Crystal, Symmetry, Case, Theory, Remark, Result
hydrogen interstitial (H_i) in a-In-Ga-Zn-O with In:Ga:Zn = 1:3:2, -, "number of atoms: 168, sample index: 7, Fermi level: CBM, reference: ½H₂", hybrid DFT (HSE06), a learned potential made the glass; not checked against measurements, "formation energy of the most favorable site in the +1 charge state -0.49 eV; most-stable-site formation energy (charge -1, only hydridic H counted at -1) 0.30 eV; defect formation energy at the lowest-energy site (q = -1, OH beside two trapped electrons) -0.19 eV"
(110) surface of molybdenum with a 2×1 superstructure of oxygen in threefold hollows at half-monolayer coverage, -, "surface Mo atom (bonded to O and 10 Mo, and to Cl of the adsorbate; 1.1 Å below the adsorbate-free surface's top heavy atom; one of 2 alike) beside reacted SiH2Cl2 (split into ClH2Si (on O) and Cl (on Mo)), coverage = 0.89/nm2", RPBE ΔSCF on r2SCAN+rVV10 geometries, "its lab check passed, but had no case like this; other products may be lower", "binding energy of the Mo 3d5/2 photoemission line (zero at the Fermi level, calibrated using one measured line) 228.06 eV; Mo 3d5/2 BE shift from the substrate signal 0.16 eV"
an isolated pair of neutral Be and Hg atoms, -, "lowest electronic state found, head-on collision, by centre-of-mass energy", scalar-relativistic Hartree-Fock, not checked against measurements, closest-approach distance at 1 eV 2.120 Å; closest-approach distance at 3 eV 1.786 Å; closest-approach distance at 10 eV 1.413 Å; closest-approach distance at 30 eV 1.117 Å; closest-approach distance at 100 eV 0.838 Å; closest-approach distance at 300 eV 0.607 Å
Co(0001) surface with a full monolayer of hydrogen adsorbed at fcc sites, -, "reaction BuSH → SBu* + H* (by S-H scission; BuSH = butanethiol), cell footprint 0.84 nm²", RPBE//r2SCAN+rVV10, not checked against measurements, ΔEr for forming the adsorbed products from the non-interacting reactants 1.63 eV
aqueous-phase scission of the Si-O linkage by F⁻ in the Si(CH₃)₃-OH cluster representing a low-κ organosilicate dielectric, -, "3 additional explicit water molecules, 1 M etchant, associative mechanism", r2SCAN-D4/SMD//B3LYP-D4, this method missed its lab check, Gibbs energy of activation at 25 °C taken as the largest increase from the reactants or any preceding minimum 89.2 kJ/mol; log10 of the reaction rate per bond in 1/s from the Eyring equation at 25 °C with 1 M etchant -2.8
amorphous Ta2O5 with 4.7 OH per nm², -, "reaction O-H* + HfCl4 → O-HfCl3* + HCl (first ligand exchange), 1.27 nm² cell", r2SCAN+rVV10, not checked against measurements; one patch of a glass that a learned potential made; other bonds change too, E(separated products) − E(separated reactants) -1.52 eV; desorption energy of the gas-phase product 0.30 eV
gaseous ScCl2Br, -, name: bromodichloroscandium, ωB97M-V//ωB97X-D3(BJ), -, Sc 3d AO contribution to the excess-electron MO (optimized anion) 59 %; Sc 4s AO contribution to the excess-electron MO (optimized anion) 23 %; portion of the geometry-optimised anion's extra-electron orbital falling outside the shells occupied in the free atoms 18 %; excess-electron orbital RMS radius (optimised anion) 1.5 Å
cubic gallium monophosphide, -, Co-for-Ga substitution (Co_Ga), r2SCAN with HSE06 band edges, less sure for a partly filled d or f shell; a charge may not be stable; this method missed its lab check, E(0/2+) - E_VBM 0.04 eV; E_CBM - E(0/2+) 2.22 eV
gaseous NbCl4(NEt2), -, -, PBE0-D3(BJ), -, μ 5.43 D; E_HOMO -7.92 eV; calculated E_gap (HOMO-LUMO) 4.46 eV; zero-point vibrational energy 380.2 kJ/mol; S°(298 K) 515 J/(mol K); calculated harmonic wavenumber of the strongest IR absorption band 376 cm^-1
the gas-phase dissociative electron attachment e⁻ + AsI → As + I⁻, -, -, B2GP-PLYP-D3(BJ)//ωB97X-D3(BJ), not checked against measurements, thermodynamic threshold energy at 0 K -0.85 eV
pristine W(110), -, "surface W atom (bonded to H and 10 W; level with the adsorbate-free surface's top heavy atom; one of 2 alike) beside intact adsorbed HfCp(NMe2)3, coverage = 0.88/nm2", PBEsol ΔSCF on r2SCAN+rVV10 geometries, "its lab check passed, but had no case like this", "binding energy of the W 4f7/2 photoemission line (zero at the Fermi level, calibrated using one measured line) 31.12 eV; W 4f7/2 BE shift from the substrate signal -0.27 eV"
the reaction SiH2* → SiH* + H* on Si-terminated tetragonal MoSi2(112), -, -, rev-vdW-DF2, not checked against measurements; the surface itself rearranges, reaction energy at infinite separation of the adsorbed species -0.22 eV
aluminium antimonide, #216, "glide on (111) with slip vector 1/2[1-10], shuffle plane, 2% in-plane biaxial compression", DFT (r2SCAN), -, magnitude of the slip vector 4.281 Å
h-boron nitride, -, Na-for-B substitution (Na_B), DD-RSH-CAM, -, "distance between Na and its nearest neighbor N in the -2 charge state 2.13 Å; Na off-site displacement, q = -2 0.94 Å"
the gas-phase dissociation PdF3 → PdF2 + F, -, -, ωB97M-V//ωB97X-D3(BJ), not checked against measurements; a ground state's spin is unsure, bond dissociation energy D_0 1.76 eV
(0001)-oriented graphite, -, "one impact of a neutral 36 eV Ar atom, at normal incidence, aiming point 0.1 Å from the center of the largest gap between surface atoms, line of incidence 1.32 and 1.36 Å from two surface C atoms, substrate at 0 K, depths relative to the highest substrate atom, positive into the substrate", r2SCAN molecular dynamics, "one trajectory, not a mean", projectile KE after 1 fs 36.01 eV; projectile KE after 5.9 fs 35.53 eV; projectile KE after 10.9 fs 32.09 eV; projectile KE after 16.6 fs 19.22 eV; projectile KE after 19.4 fs 11.39 eV; projectile KE after 37.2 fs 0.63 eV
AbbA BccB-stacked parallel GaS bilayer, -, "stacking read from the bottom up, capitals denote anions, electrostatically doped in a symmetric double-gate geometry, carrier temperature 300 K, ions clamped", rev-vdW-DF2, not checked against measurements, carrier density in layer 1 from the bottom normalized to the total of 0.3×10¹³ electrons/cm² 0.52; carrier density in layer 2 from the bottom normalized to the total of 0.3×10¹³ electrons/cm² 0.48; carrier density in layer 1 from the bottom normalized to the total of 1×10¹³ electrons/cm² 0.51; carrier density in layer 2 from the bottom normalized to the total of 1×10¹³ electrons/cm² 0.49; carrier density in layer 1 from the bottom normalized to the total of 3×10¹³ electrons/cm² 0.50; carrier density in layer 2 from the bottom normalized to the total of 3×10¹³ electrons/cm² 0.50
amorphous InGaZnO4, -, "O atom (bonded to 1 In, 1 Ga and 1 Zn; 2.69 Å from the defect) at interstitial H (charge +1; as a hydroxyl; nearest metals Ga at 2.5 Å, Zn at 2.6 Å, Zn at 2.7 Å, In at 2.7 Å and Zn at 3.1 Å)", LAK on r2SCAN geometries, such values missed their lab check; a learned potential made the glass, NQCC C_Q for ¹⁷O 4.82 MHz
gas-phase dissociation GaMe(OiPr)⁻ → Ga(OiPr) + CH3⁻, -, -, ωB97M-V//ωB97X-D3(BJ), not checked against measurements, E_diss at 0 K 2.32 eV
the gas-phase dissociative electron attachment e⁻ + Zn(CH2SiMe3)Cl → ZnCl + CH2SiMe3⁻, -, -, r2SCAN-D4//ωB97X-D3(BJ), not checked against measurements, thermodynamic threshold energy at 0 K 2.37 eV
trinickel boride, #62, "crystal structure from r2SCAN, cell edges c, a, b in order of increasing length", PBEsol + Boltzmann transport with a constant relaxation time, the same calculation in r2SCAN missed its lab check on Hall coefficients for a constant mean free path; a component's sign depends on the scattering that is assumed, "weak-field ordinary Hall coefficient at 295 K with the magnetic field along the a axis 0.152 ×10⁻¹⁰ m³/C; ordinary low-field Hall coefficient RH for B ∥ b at 295 K (negative for electrons) -0.413 ×10⁻¹⁰ m³/C; 295 K low-field ordinary Hall coefficient (B along c, electrons negative, holes positive) -2.06 ×10⁻¹⁰ m³/C; orientationally averaged weak-field ordinary Hall coefficient at 295 K -0.775 ×10⁻¹⁰ m³/C"
otherwise clean Si(001)-(2×1) surface, -, "band of the Ge-H stretch of GeH bonded to three Si (one mode per cell) at the reacting site before the step H* + H* → H2(g) (at neighbouring atoms of two dimers in one row (Si-H and Ge-H)), cell covering 2.4 square nanometres", rev-vdW-DF2, -, average length of the stretching bonds 1.551 Å
amorphous indium gallium oxide with an atomic In:Ga ratio of 2:1, -, "In atom (bonded to 6 O and 1 H; to 6 O without the defect; 2.22 Å from the defect) at interstitial H (charge -1; as H on metal; nearest metals In at 1.8 Å, In at 2.2 Å, Ga at 2.3 Å, In at 2.6 Å and Ga at 3.5 Å)", LAK on r2SCAN geometries, "such values missed their lab check, which had only other elements; a learned potential made the glass; usually not the lowest form at this charge", C_Q (e²qQ/h) of ¹¹⁵In -219 MHz
gas-phase dissociative ionization e⁻ + GeH2(NMe3) → GeH(NMe3)⁺ + H + 2 e⁻, -, -, B2GP-PLYP-D3(BJ)//ωB97X-D3(BJ), not checked against measurements, thermodynamic threshold energy at 0 K 8.85 eV